First-principles data

With transition-state theory on ωB97M-V//r2SCAN+rVV10, we obtain for HfCl4 adsorbed on a full inhibitor layer of butanoic acid (bound by nPrCOOH + NH2* → C4H7O2* + NH3; 4.3 per nm²), less one molecule per cell, on a-Si3N4 with 4.3 NH2/nm² and 4.3 NH/nm² (cell footprint 1.16 nm², gas pressure set to 10 Pa) (remark: not checked against measurements; one patch of a glass that a learned potential made; the slab has a lower form; with estimated vibrations) a base-10 logarithm of the equilibrium fractional coverage of the intact adsorbate at 250 °C, without reactions of 0.0.

Calculations on (cyclopentadienyl)tris(dimethylamido)hafnium adsorbed on a full inhibitor layer of butyl(dimethylamino)dimethylsilane (bound by SiMe2(nBu)(NMe2) → SiC8H20N* + ½ H2; 2.0 per nm²) on clean W(110) (cell footprint 1.48 nm², gas pressure set to 10 Pa) with transition-state theory on rev-vdW-DF2//r2SCAN+rVV10 (remark: not checked against measurements; with estimated vibrations) yield a base-10 logarithm of the equilibrium fractional coverage of the intact adsorbate at 250 °C, without reactions of -8.1.

Calculations on MoO2Cl2 adsorbed on a full inhibitor layer of aniline (bound by aniline + OH* → C6H6N* + H2O; 3.4 per nm²) on amorphous SiO2 with 4.1 OH per 100 Å² of surface (cell footprint 1.45 nm², gas pressure set to 10 Pa) with transition-state theory on r2SCAN+rVV10 (remark: not checked against measurements; one patch of a glass that a learned potential made; the slab has a lower form; with estimated vibrations) yield a base-10 logarithm of the equilibrium fractional coverage of the intact adsorbate at 400 °C, without reactions of -8.9.

With transition-state theory on rev-vdW-DF2//r2SCAN+rVV10, we obtain for H2 adsorbed on a full inhibitor layer of butanal (bound by butanal → C4H7O* + ½ H2; 3.8 per nm²) on clean Ru(0001) (cell footprint 1.57 nm², gas pressure set to 10 Pa) (remark: r2SCAN+rVV10 missed its lab check on layers' densities and losses; includes a rearrangement of the surface; the adsorbed molecule has a nearly broken bond) a base-10 logarithm of the equilibrium fractional coverage of the intact adsorbate at 250 °C, without reactions of -9.0.

With transition-state theory on HSE06-D3(BJ)//r2SCAN+rVV10, we obtain for bis(ethylbenzene)molybdenum adsorbed on a full inhibitor layer of butylphosphonic acid (bound by BuPO3H2 + OH* → PC4H10O3* + H2O; 5.4 per nm²), less one molecule per cell, on amorphous Al2O3 with 7.2 OH per nm² (1.11 nm² cell, gas at 10 Pa) (remark: not checked against measurements; crowded by its periodic images; one patch of a glass that a learned potential made; the reference layer relaxed to a lower form; the slab has a lower form; with estimated vibrations) a base-10 logarithm of the equilibrium fractional coverage of the intact adsorbate at 250 °C, without reactions of -6.5.

Calculations on HfCl4 adsorbed on a full inhibitor layer of 3-hexyne (bound by hexyne + H* → C6H11*; 2.5 per nm²) on amorphous HfO2 with 6.7 OH per 100 Å² of surface (cell footprint 1.19 nm², gas pressure set to 10 Pa) with transition-state theory on rev-vdW-DF2//r2SCAN+rVV10 (remark: not checked against measurements; one patch of a glass that a learned potential made; with estimated vibrations) yield a base-10 logarithm of the equilibrium fractional coverage of the intact adsorbate at 250 °C, without reactions of -3.5.

Calculations on tricarbonyl(trimethylenemethane)ruthenium adsorbed on a full inhibitor layer of benzotriazole (bound by benzotriazole → C6H4N3* + ½ H2; 5.0 per nm²) on clean TiN(100) (cell footprint 1.78 nm², gas pressure set to 10 Pa) with transition-state theory on r2SCAN+rVV10 (remark: not checked against measurements; with estimated vibrations) yield a base-10 logarithm of the equilibrium fractional coverage of the intact adsorbate at 250 °C, without reactions of -10.7.

With transition-state theory on rev-vdW-DF2//r2SCAN+rVV10, we obtain for tricarbonyl(2,3-dimethylbutadiene)ruthenium adsorbed on a full inhibitor layer of 3-hexyne (bound by hexyne → C6H9* + ½ H2; 2.7 per nm²), less one molecule per cell, on clean Cu(111) (cell footprint 1.48 nm², gas pressure set to 10 Pa) (remark: not checked against measurements; with estimated vibrations) a base-10 logarithm of the equilibrium fractional coverage of the intact adsorbate at 250 °C, without reactions of -8.3.

With transition-state theory on rev-vdW-DF2//r2SCAN+rVV10, we obtain for hexanethiol adsorbed on clean Mo(110) (cell footprint 1.12 nm², gas pressure set to 10 Pa) (remark: this method missed its lab check on desorption) a base-10 logarithm of the equilibrium fractional coverage of the intact adsorbate at 250 °C, without reactions of 0.0.